crystal & system & method & remark & result \\
\hline
B in place of Al at the 180° domain wall on (10-10) in wurtzite AlN & the zigzag inversion boundary IDB*, at -2% biaxial strain across the polar axis, charge 0, one defect per 92 Å² of wall & r2SCAN+rVV10 & not checked against measurements & E$_{bind}$ (defect–wall, positive when attractive) 0.234 eV; magnitude of the defect energy difference between the two domains 0.000 eV \\
wurtzite-type GaN with scandium on 33.3% of the cation sites, filling adjoining basal planes sequentially & unstrained single-domain Ga$_{32}$Sc$_{16}$N$_{48}$ supercell & HSE & not checked against measurements & elastic stiffness constant C$_{11}$ 298 GPa; elastic stiffness constant C$_{12}$ 123 GPa; elastic stiffness constant C$_{13}$ 113 GPa; elastic stiffness constant C$_{33}$ 291 GPa; elastic stiffness constant C$_{44}$ 64 GPa \\
a-In–Ga–Zn–O with cation ratio In:Ga:Zn = 1:2:1 & Ga atom (bonded to 4 O; 3.91 Å from the defect) at interstitial H (charge -1; as H on metal; nearest metals Zn at 1.6 Å, Ga at 1.8 Å, In at 3.1 Å, Ga at 3.2 Å and Ga at 3.2 Å) & HSE06 on r2SCAN geometries & such values missed their lab check; a learned potential made the glass; usually not the lowest form at this charge & nuclear quadrupole coupling constant C_Q of ⁷¹Ga 16.4 MHz \\
the reaction SiCl3N(CH3)2* → N(CH3)2* + SiCl3* on Si-terminated tetragonal MoSi2(112) & - & optB88-vdW//rev-vdW-DF2 & the same calculation in rev-vdW-DF2 missed its lab check; a lower path, on which other bonds change too, may exist; only an estimate, as no saddle converged & reaction barrier measured from the adsorbed reactant 1.03 eV; transition-state energy relative to the gas-phase reactant -0.02 eV \\
the gas-phase dissociative ionization e⁻ + MePO3H2 → PO(OH)2⁺ + CH3 + 2 e⁻ & parent molecule: methylphosphonic acid & B2GP-PLYP-D3(BJ)//ωB97X-D3(BJ) & not checked against measurements & E$_{th}$ (thermochemical, 0 K) 11.94 eV \\
SiI4 adsorbed on bare NiSi(010), in the setting Pnma, whose b is the shortest axis & coverage 0.89 per nm², intact & r2SCAN+rVV10 & partly dissociated, with a bond stretched by over 18%; the thin slab distorts; the surface is metastable, as it has a lower form; at best metastable, as a reacted form is lower in r2SCAN+rVV10 & shortest bond length between an I atom of the adsorbate and an Ni atom of the surface 2.58 Å; shortest bond length between an I atom of the adsorbate and an Si atom of the surface 2.72 Å; min d(Si–Si) (adsorbate–substrate) 2.43 Å; largest change in iodine-silicon bond length on adsorption 0.445 Å \\
gas-phase reaction TiCp2Me2 + SiH4 → TiCp2HMe + SiH3Me & - & transition-state theory on ωB97M-V//PBE0-D3(BJ) & not checked against measurements & decadic logarithm of the rate per molecule (s⁻¹) at T = 200 °C with 100 Pa of the co-reactant -12.9; decadic logarithm of the rate per molecule (s⁻¹) at T = 300 °C with 100 Pa of the co-reactant -10.4; decadic logarithm of the rate per molecule (s⁻¹) at T = 400 °C with 100 Pa of the co-reactant -8.7 \\
gas-phase reaction Ru(dmpd)2 + Si(NH2)4 → Ru(NHSi(NH2)3)(dmpd) + Hdmpd & second reactant: a molecular model of an amino group; surface modeled: silicon nitride; Hdmpd: 2,4-dimethyl-1,3-pentadiene, dmpd: 2,4-dimethylpentadienyl & PBE0-D3(BJ)//ωB97X-D3(BJ) & not checked against measurements; the saddle lies below the separated products & activation enthalpy at 298 K relative to the separated reactants on the singlet surface 66.6 kJ/mol \\